Calculated properties

Within DFT-r2SCAN, As3 Ge1 Hf2 (P4̄m2) is found to have an rms Fermi velocity of 6.06 10⁵ m/s, an ω_p,a of 4.68 eV, an intraband plasma frequency for b-axis polarisation of 4.68 eV and an ω_p,c of 2.16 eV.

Cu1 In2 Se4 (I4̄) was studied in DFT-r2SCAN, where its rms Fermi velocity equals 2.99 10⁵ m/s, its ω_p,a equals 2.50 eV, its intraband plasma frequency for b-axis polarisation equals 2.50 eV and its ω_p,c equals 2.41 eV.

Mo3 Ta1 (Immm) was studied in DFT-r2SCAN, where its rms Fermi velocity equals 8.48 10⁵ m/s, its ω_p,a equals 7.19 eV, its intraband plasma frequency for b-axis polarisation equals 7.33 eV and its ω_p,c equals 6.55 eV.

Ba1 Nb4 O6 (P4/mmm) was studied in DFT-r2SCAN, where its rms Fermi velocity equals 4.99 10⁵ m/s.

Sr3Nb5O15 (P4/mbm) was studied in DFT-r2SCAN, where its rms Fermi velocity equals 4.60 10⁵ m/s, its ω_p,a equals 1.28 eV, its intraband plasma frequency for b-axis polarisation equals 1.28 eV and its ω_p,c equals 3.39 eV.

Within DFT-r2SCAN, In3 Pt2 (P3̄m1) is found to have an rms Fermi velocity of 10.48 10⁵ m/s, an ω_p,a of 5.89 eV, an intraband plasma frequency for b-axis polarisation of 5.89 eV and an ω_p,c of 4.17 eV.

In4 Li1 Sr1 (Immm) was studied in DFT-r2SCAN, where its rms Fermi velocity equals 8.53 10⁵ m/s, its ω_p,a equals 4.27 eV, its intraband plasma frequency for b-axis polarisation equals 4.12 eV and its ω_p,c equals 4.07 eV.

Ge2 Re1 (C2/m) was studied in DFT-r2SCAN, where its rms Fermi velocity equals 2.34 10⁵ m/s, its ω_p,a equals 1.63 eV, its intraband plasma frequency for b-axis polarisation equals 1.45 eV and its ω_p,c equals 2.44 eV.

Li1 Sb2 Te4 (R3̄m) was studied in DFT-r2SCAN, where its rms Fermi velocity equals 5.47 10⁵ m/s, its ω_p,a equals 3.43 eV, its intraband plasma frequency for b-axis polarisation equals 3.43 eV, its ω_p,c equals 2.84 eV and its r2SCAN mean in-plane plasma frequency ω_p,∥ equals 3.43 eV.

Co1 Ga3 (P4₂/mnm) was studied in DFT-r2SCAN, where its rms Fermi velocity equals 4.38 10⁵ m/s, its ω_p,a equals 2.50 eV, its intraband plasma frequency for b-axis polarisation equals 2.50 eV and its ω_p,c equals 2.60 eV.

Y2ReC2 (Pnma) was studied in DFT-r2SCAN, where its rms Fermi velocity equals 3.23 10⁵ m/s.

Al2 Au1 Sc1 (Cmcm) was studied in DFT-r2SCAN, where its rms Fermi velocity equals 5.34 10⁵ m/s, its ω_p,a equals 3.35 eV, its intraband plasma frequency for b-axis polarisation equals 3.88 eV and its ω_p,c equals 3.54 eV.